First-principles data

r²SCAN gives trinickel phosphide in Pnma a bare Drude plasma energy of 3.43 eV, a smallest principal Drude plasma energy ħω_p of 2.53 eV, a negative of the ratio of the real to the imaginary part of the permittivity at 633 nm of 0.39, a percentage of solar radiation absorbed by an opaque slab of 41 %, a luminous transmittance of a 10 nm thick film of 32 % and an average interband ε₂ between 800 and 2500 nm of 40.
r²SCAN gives Na3Y2(BO3)3 in Amm2 a calculated E_g^dir of 4.63 eV.
r²SCAN gives Ca4ScGa5 in P4/mmm a hyperbolic window width of 0.00 eV and an average interband ε₂ between 800 and 2500 nm of 32.
r²SCAN predicts that Li5Ca7Sn11 in Cmcm has an avg. Bader vol. (Li) of 4.2 Å^3, an avg. Bader vol. (Ca) of 16.0 Å^3 and an avg. Bader vol. (Sn) of 45.2 Å^3.
r2SCAN+rVV10 predicts that RbAg3Br4 in I-42m has an occupation n_4p per Rb atom of 6.0, a centroid of the occupied Rb 4p PDOS (E_VBM = 0) of -10.16 eV, an occupation n_4d per Ag atom of 9.9, a centroid of the occupied Ag 4d PDOS (E_VBM = 0) of -2.75 eV, an occupation n_4p per Br atom of 5.6 and a centroid of the occupied Br 4p PDOS (E_VBM = 0) of -2.77 eV.
r2SCAN+rVV10 shifted to the HSE06 gap gives TlLaSe2 in P63/mmc a n(E ⊥ c) at 589 nm of 2.87 and a refractive index for 589 nm light polarised parallel to the c-axis of 2.90.
r²SCAN gives Ta2V2C3 in C2/m a bulk modulus B of 248 GPa.
r²SCAN predicts that Ti4Rh3Ir in P4/mmm has a formation energy per atom of -0.83 eV per atom.
r²SCAN predicts that Pt3Au5 in Cmmm has a Pt–Pt nearest-neighbor distance of 2.82 Å, a Pt–Au nearest-neighbor distance of 2.84 Å and an Au–Au nearest-neighbor distance of 2.85 Å.
r2SCAN+U gives PbNiTeO6 in P-31c an occupation n_6s per Pb atom of 0.9, a centroid of the occupied Pb 6s PDOS (E_VBM = 0) of -7.28 eV, an occupation n_6p per Pb atom of 0.9, a centroid of the occupied Pb 6p PDOS (E_VBM = 0) of -3.81 eV, an occupation n_3d per Ni atom of 8.2 and a centroid of the occupied Ni 3d PDOS (E_VBM = 0) of -2.76 eV.
r²SCAN predicts that CsCl-type HoHg has a DOS at the Fermi level (SOC included) of 0.66 per eV per atom.
r²SCAN gives ZrRhCu in Imm2 a Re(ε) at 633 nm of 9.7 and an imaginary part of the dielectric function at 633 nm of 16.
r²SCAN predicts that Ho2ZnS4 in Pnma has a second-order elastic constant C44 of 32.6 GPa, a second-order elastic constant C55 of 32.1 GPa and a second-order elastic constant C66 of 29.8 GPa.
r²SCAN predicts that Sc3Pd7Si4 in C2/m has a Pd–Si nearest-neighbor distance of 2.37 Å and a Sc–Si nearest-neighbor distance of 2.87 Å.
r²SCAN predicts that K2CdPdO4 in P2/m has a r²SCAN bandgap excluding SOC of 0.40 eV.
r²SCAN predicts that Y2AuZn16 in R3m has a G of 56.0 GPa, an elastic modulus of 141 GPa, a Poisson ratio (ν) of 0.26, a crystal density of 7.95 g/cm^3, a K of 98.3 GPa and a universal anisotropy index A^U of 0.06.
r²SCAN gives Sc4CoRh2Au in R-3m a maximum spin moment within an atomic sphere of 1.52 μ_B.
r²SCAN predicts that Pd2PtIn in Pmmn has a formation energy per atom of -0.45 eV per atom.
r2SCAN+rVV10 gives RbTmZnTe3 in Cmcm a formation energy per atom of -1.27 eV per atom.
r2SCAN+rVV10 predicts that BaCaNi in P21/m has an absorptive part of the interband relative permittivity at 0.5 eV of 51, an absorptive part of the interband relative permittivity at 0.75 eV of 32, an absorptive part of the interband relative permittivity at 1 eV of 24, an absorptive part of the interband relative permittivity at 1.25 eV of 17, an absorptive part of the interband relative permittivity at 1.5 eV of 18 and an absorptive part of the interband relative permittivity at 2 eV of 11.
r²SCAN gives SrMg8Al4 in I4/mmm a Sr 4d partial density of states at the Fermi level per eV per Sr atom of 0.57 and an Al 3p partial density of states at the Fermi level per eV per Al atom of 0.41.
r²SCAN predicts that Mo3Cr3Si2 in R32 has a plasma energy of 4.62 eV, a root mean square (RMS) electron velocity on the Fermi surface of 4.49 ×10⁵ m/s, a product of resistivity and mean free path of 10.5 ×10⁻¹⁶ Ω m², a smallest principal plasma frequency of 4.61 eV, a Drude plasma energy (maximum over directions) of 4.62 eV and a product of bulk resistivity and mean free path (ρ_0λ) along the optimal axis of 10.5 ×10⁻¹⁶ Ω m².
r²SCAN predicts that Na5I4Cl in I4/mmm has a r²SCAN bandgap excluding SOC of 4.49 eV.
r²SCAN gives BaRhPdAl5 in Imm2 an avg. Bader vol. (Ba) of 25.9 Å^3, an avg. Bader vol. (Rh) of 36.1 Å^3, an avg. Bader vol. (Pd) of 34.0 Å^3 and an avg. Bader vol. (Al) of 12.5 Å^3.
r²SCAN gives Sc4NiRu in P4/mmm an avg. Bader vol. (Sc) of 14.7 Å^3, an avg. Bader vol. (Ni) of 28.4 Å^3 and an avg. Bader vol. (Ru) of 30.6 Å^3.
r²SCAN predicts that Sc4Mg3Hf in P4/mmm has a DOS at E_F of 0.81 per eV per atom.
r²SCAN gives YMg3Cu2 in P63/mmc a formation energy per atom of -0.09 eV per atom.
r²SCAN predicts that ScRu3B4 in Cmcm has a bulk modulus B of 274 GPa.
r²SCAN predicts that NiGa2Se4 in P1 has a convex hull distance ΔE_hull of 49 meV atom⁻¹, an atomization energy per atom of 3.49 eV per atom and a crystal density of 5.13 g/cm^3.
r2SCAN+U predicts that Ba6Ni5O15 in R32 has an average Bader charge of Ba of 1.60 e, an average Bader charge of Ni of 1.44 e and an average Bader charge of O of -1.12 e.
r2SCAN+rVV10 gives LiPb2Br4Cl in C2/m an electron effective mass m* of 0.38 m₀.
r²SCAN predicts that Rb3Cd2F7 in I4/mmm has a density of states effective mass for electrons of 0.51 m₀, an electron effective density of states (Nc) at 300 K of 9e+18 per cm³, an energy offset of the second conduction band from the first of 1.32 eV, a hole eff. mass of 1.9 m₀, a m_dh* of 6.8 m₀ and an effective density of states in the valence band at 300 K of 4.4e+20 per cm³.